Calculated properties

Task: estimate the r²SCAN+rVV10 result for BiScTe3 (space group R-3m).
Answer: cell volume per atom 32.7 Å^3/atom

Task: estimate the r2SCAN meta-GGA result for In3TlS5 (space group C2/m, monoclinic).
Answer: lightest principal electron mass 0.36 m_0, m*e along the heaviest axis 5.85 m_0, CB to CB+1 separation ΔE at the CBM k-point 0.60 eV, minimum CB to CB+1 separation ΔE_min around the CBM 0.37 eV, energy separation between the CBM and the opposite-spin conduction band edge 0.00 eV and effective hole mass mh* along the direction of smallest mass 1.04 m_0

Task: estimate the r²SCAN+U result for Cr2BaNaF9 (space group P21/c, monoclinic).
Answer: calculated bandgap 3.81 eV

Task: estimate the r²SCAN+U result for Mn2NiSb2O10 (space group P42/mnm, tetragonal).
Answer: magnetic moment 0.00 μB per atom

Task: estimate the r2SCAN meta-GGA result for Pd5NiP (111) (space group P4/mmm, tetragonal).
Answer: E_surf 1.53 J/m²

Task: estimate the r²SCAN+U result for VAl2O4 (space group R-3m, rhombohedral).
Answer: ρ_calc 3.75 g/cm^3, energy relative to competing phases 171 meV per atom and DOS at EF 0.17 per eV per atom

Q: What does r²SCAN+rVV10 give for SiOS (space group I212121, orthorhombic)?
A: The compression modulus is 38 GPa.

Task: estimate the r2SCAN meta-GGA result for MoZrN2 (111) (space group Pnma, orthorhombic).
Answer: vacuum work function 3.61 eV